Computed values

Calculations on the (100) surface of MgMnSi [P4/nmm] (5.7 Å film) with PBEsol yield a computed VBM–CBM gap of 0.0 eV.

Calculations on the (110) facet of LiMgPdSn [F-43m, cubic] (9.1 Å thick film) with PBEsol yield a computed VBM–CBM gap of 0.0 eV.

With r2SCAN, we obtain for the (110) facet of VInF3 [C2/m, monoclinic] (11.1 Å thick film) a computed VBM–CBM gap of 0.0 eV.

Calculations on Mg2AuGaSe4 [I-42m] with HSE06 yield a computed VBM–CBM gap of 1.9 eV.

Calculations on a (010) film of AcLaS4 (thickness t ≈ 8 Å (ordered-cell indices), Y substitution at the outermost Ac sites) with HISS yield a computed VBM–CBM gap of 2.7 eV.

With HSE06, we obtain for the (110) facet of MgVO3 [Cmcm, orthorhombic] (4.7 Å thick film) a computed VBM–CBM gap of 3.7 eV.

With optB88-vdW, we obtain for the (110) facet of Hf2MnRh [P4/mmm, tetragonal] (8.9 Å thick film) a computed VBM–CBM gap of 0.0 eV.

Calculations on the (100) surface of LiSrBi [P4/nmm] (7.2 Å film) with PBEsol+D3 yield a computed VBM–CBM gap of 0.5 eV.

Calculations on Ac2SeTeH2 [P-3m1, trigonal] with CAM-B3LYP yield a computed VBM–CBM gap of 6.0 eV.

With TM, we obtain for a sheet of PtNb2S6 [C2/m, monoclinic] (thickness 1 layer) a computed VBM–CBM gap of 0.0 eV.

With HSE06, we obtain for the (110) facet of TaRh2Al [P4/mmm, tetragonal] (6.1 Å thick film) a computed VBM–CBM gap of 0.0 eV.

With HSE03, we obtain for Zr3Co2PtAl3 [P-62m] a computed VBM–CBM gap of 0.0 eV.

With r²SCAN+SOC, we obtain for Mg2La8In [C2/m] a computed VBM–CBM gap of 0.0 eV.

Calculations on the (001) facet of Rh3In [Pmmn, orthorhombic] (9.5 Å thick film) with PBEsol yield a computed VBM–CBM gap of 0.0 eV.

Calculations on dithallium tritelluride (Tl2Te3) [C2/c, monoclinic] with HSE06 yield a computed VBM–CBM gap of 1.1 eV. In the lab, it shows a band gap of 0.7 eV.

Calculations on SrNiCu2 [R3m, rhombohedral] with AM05 yield a computed VBM–CBM gap of 0.0 eV.

With LDA, we obtain for Hf2MoRu [P4/mmm] a computed VBM–CBM gap of 0.0 eV.

With HSE06, we obtain for a (010) film of La6Ag5Al (film thickness ~8 Å, {110}-oriented with respect to the parent cubic axes, Mg in place of the outermost Ag) a computed VBM–CBM gap of 0.0 eV.

Calculations on the (001) facet of Y2Pt6Al [C2/m, monoclinic] (18.0 Å thick film) with PBEsol yield a computed VBM–CBM gap of 0.0 eV.

Calculations on the (100) facet of Zr2Ag3 [P4/nmm, tetragonal] (5.2 Å thick film) with r²SCAN+D3(BJ)-ATM yield a computed VBM–CBM gap of 0.0 eV.

Calculations on ScZrPSe [R3m, rhombohedral] with v2-sregTM yield a computed VBM–CBM gap of 0.0 eV.

With PBEsol, we obtain for Sc2Si3Ge3 [C2/m] a computed VBM–CBM gap of 0.0 eV.

Calculations on Cu2ZnSiO4 [C2/m] with HSE06 yield a computed VBM–CBM gap of 2.6 eV.

Calculations on the (110) surface of NiGaO3 [R-3] (8.0 Å film) with HSE06 yield a computed VBM–CBM gap of 1.5 eV.